an isolated pair of neutral Ga and Ru atoms, lowest electronic state found, positive if the Ru end is positive / scalar-relativistic r²SCAN / dipole moment (1.3 Å apart): 1.94 D / dipole moment (1.4 Å apart): 1.73 D / dipole moment (1.5 Å apart): 1.43 D / dipole moment (1.6 Å apart): 1.42 D / dipole moment (1.8 Å apart): 1.49 D / dipole moment (2 Å apart): 1.51 D
isolated neutral H–Li diatomic system, most stable electronic state found, plus sign indicates excess positive charge on the Li side / scalar-relativistic r²SCAN / dipole moment (0.6 Å apart): 5.05 D / dipole moment (0.7 Å apart): 4.91 D / dipole moment (0.8 Å apart): 4.84 D / dipole moment (0.9 Å apart): 4.85 D / dipole moment (1 Å apart): 4.91 D / dipole moment (1.1 Å apart): 5.01 D
gaseous SnCl4(OH2), name: aquatetrachlorotin / ωB97M-V without VV10//ωB97X-D3(BJ) / dipole moment: 4.06 D
gaseous GaEt3(PH3) / PBE0-D3(BJ) / dipole moment: 2.53 D / HOMO energy: -6.47 eV / calculated HOMO-LUMO gap: 5.95 eV / zero-point energy: 577.1 kJ/mol / standard entropy at 298 K: 518 J/(mol K) / harmonic wavenumber of the strongest infrared band: 3018 cm-1
gaseous YCp2(OH) / PBE0-D3(BJ) / dipole moment: 0.28 D / HOMO energy: -6.27 eV / calculated HOMO-LUMO gap: 5.08 eV / zero-point energy: 471.3 kJ/mol / standard entropy at 298 K: 471 J/(mol K) / harmonic wavenumber of the strongest infrared band: 793 cm-1
gaseous Ru(CO)(CNMe), name: carbonyl(methyl isocyanide)ruthenium / ωB97M-V without VV10//ωB97X-D3(BJ) (remark: a ground state's spin is unsure) / dipole moment: 3.66 D
gaseous Ir(C11H18P)(CO) (C11H18P has SMILES CCP(CC)CCc1cc[cH-]c1), from the crystal with space group Pna21, 4 formula units per primitive cell, hypothetical packing copied from the Rh analogue / rev-vdW-DF2 / dipole moment: 5.06 D / mean Ir-C bond length: 2.218 Å / mean Ir-P bond length: 2.216 Å
isolated neutral Si–Tc diatomic system, most stable electronic state found, plus sign indicates excess positive charge on the Tc side / scalar-relativistic r²SCAN / dipole moment (0.5 Å apart): 1.03 D / dipole moment (0.6 Å apart): 0.94 D / dipole moment (0.7 Å apart): 2.78 D / dipole moment (0.8 Å apart): 2.11 D / dipole moment (0.9 Å apart): 0.32 D / dipole moment (1 Å apart): 1.52 D
gaseous GaCl2I, name: dichloroiodogallium / ωB97M-V without VV10//ωB97X-D3(BJ) / dipole moment: 1.01 D
gaseous Mo(NH2O)(OH)Cl2 / ωB97X-D3(BJ) / dipole moment: 5.14 D
gaseous BCl2(hmds), hmds: bis(trimethylsilyl)amido / PBE0-D3(BJ) / dipole moment: 2.79 D / HOMO energy: -7.57 eV / calculated HOMO-LUMO gap: 7.13 eV / zero-point energy: 622.0 kJ/mol / standard entropy at 298 K: 580 J/(mol K) / harmonic wavenumber of the strongest infrared band: 1339 cm-1
gaseous B(CH2CH3)(CH3)2 / ωB97X-D3(BJ) / dipole moment: 0.04 D
gaseous AlClBr, name: bromochloroaluminium / ωB97M-V without VV10//ωB97X-D3(BJ) / dipole moment: 1.64 D
gaseous AlMe2(tBu), name: (tert-butyl)dimethylaluminium / ωB97M-V without VV10//ωB97X-D3(BJ) / dipole moment: 0.23 D
gaseous IrO3, name: iridium trioxide / ωB97M-V without VV10//ωB97X-D3(BJ) / dipole moment: 0.68 D
an isolated pair of neutral N and As atoms, lowest electronic state found, positive if the As end is positive / scalar-relativistic r²SCAN / dipole moment (0.4 Å apart): 3.49 D / dipole moment (0.45 Å apart): 3.35 D / dipole moment (0.5 Å apart): 1.77 D / dipole moment (0.6 Å apart): -4.02 D / dipole moment (0.7 Å apart): -3.36 D / dipole moment (0.8 Å apart): -0.29 D
gaseous GeCl3(OSiH3) / PBE0-D3(BJ) / dipole moment: 0.97 D / HOMO energy: -9.32 eV / calculated HOMO-LUMO gap: 7.28 eV / zero-point energy: 89.1 kJ/mol / standard entropy at 298 K: 429 J/(mol K) / harmonic wavenumber of the strongest infrared band: 957 cm-1
gaseous Mo(EtCp)H2, name: (ethylcyclopentadienyl)dihydridomolybdenum / ωB97M-V without VV10//ωB97X-D3(BJ) / dipole moment: 3.65 D
gaseous BiH2(NMe2) / PBE0-D3(BJ) / dipole moment: 0.90 D / HOMO energy: -6.15 eV / calculated HOMO-LUMO gap: 5.36 eV / zero-point energy: 246.4 kJ/mol / standard entropy at 298 K: 354 J/(mol K) / harmonic wavenumber of the strongest infrared band: 1745 cm-1
gaseous Ti(NMe2)(OH)3 / PBE0-D3(BJ) / dipole moment: 1.40 D / HOMO energy: -6.50 eV / calculated HOMO-LUMO gap: 5.59 eV / zero-point energy: 316.4 kJ/mol / standard entropy at 298 K: 442 J/(mol K) / harmonic wavenumber of the strongest infrared band: 3951 cm-1
gaseous [Zr(NMe2)4]2 / PBE0-D3(BJ) / dipole moment: 0.11 D / HOMO energy: -5.23 eV / calculated HOMO-LUMO gap: 4.89 eV / zero-point energy: 1719.2 kJ/mol / standard entropy at 298 K: 967 J/(mol K) / harmonic wavenumber of the strongest infrared band: 2964 cm-1
gaseous Si(NH2)3 / ωB97X-D3(BJ) / dipole moment: 0.23 D
an isolated pair of neutral Xe and Hg atoms, lowest electronic state found, positive if the Hg end is positive / scalar-relativistic r²SCAN / dipole moment (0.4 Å apart): -2.32 D / dipole moment (0.45 Å apart): -2.84 D / dipole moment (0.5 Å apart): -0.28 D / dipole moment (0.6 Å apart): -1.68 D / dipole moment (0.7 Å apart): -1.21 D / dipole moment (0.8 Å apart): 1.56 D
isolated neutral Be–Xe diatomic system, most stable electronic state found, plus sign indicates excess positive charge on the Xe side / scalar-relativistic r²SCAN / dipole moment (0.125 Å apart): 2.17 D / dipole moment (0.15 Å apart): 2.54 D / dipole moment (0.2 Å apart): -3.67 D / dipole moment (0.25 Å apart): -3.13 D / dipole moment (0.3 Å apart): -3.45 D / dipole moment (0.35 Å apart): 3.10 D